Computed values

When H$_\text{i}$ in Nb$_3$Al$_2$C (space group P4$_1$32, #213) is calculated with DFT (r2SCAN), the binding energy of a single interstitial H atom is -0.36 eV, the excess volume of the cell with one added H atom over the pristine cell is 2.2 Å3 and the net cell magnetic moment change ΔM for one added H atom is 0.00 μ_B.
We ran DFT (r2SCAN) on Nb$_5$Si$_3$ (space group P6$_3$/mcm, #193) and found that its crystal density is 7.02 g/cc, its formation energy ΔE$_{cp}$ relative to the most competing phases is 107 meV/atom, its E$_{coh}$ is 6.40 eV per atom and its density of states at the Fermi energy is 0.51 per eV per atom. In the lab, Nb5Si3 (P63/mcm) shows a density of 7.05 g/cm³ (hexagonal, stabilized by carbon, nitrogen and boron).